Simulation summary

Hf3S4Se2 (P31m, trigonal), isolated sheet, 2-layer slab
functional: rVV10
computed VBM–CBM gap: 0.96 eV

ordered Ga0.4Al0.6N (R3m, rhombohedral), neutral Ga vacancy defect (VGa) (site 1 of 2), 40-atom supercell, referenced to the pure elements
functional: r²SCAN+D3(BJ)-ATM
remark: doubtful: it includes the strain energy of another functional's geometry
defect formation enthalpy ΔHf: 7.38 eV

Mg-Co-Ga compound MgCoGa2 (P2_1/c, monoclinic), (0 1 0) face, 10.7 Å thick
functional: HSE06
density of states N(E) averaged over approximately EF ± 0.2 eV: 0.334 states/eV per atom

ordered Ga0.125Al0.875Sb (Pmm2, orthorhombic)
functional: HSE06
crystallographic density Dx: 4.363 g/cc
average nearest-neighbor distance ⟨dNN⟩: 2.669 Å
a-axis length: 4.361 Å
unit-cell edge length b: 8.723 Å
unit-cell parameter c: 12.33 Å
average distance from Sb to its 4 nearest neighbors: 2.671 Å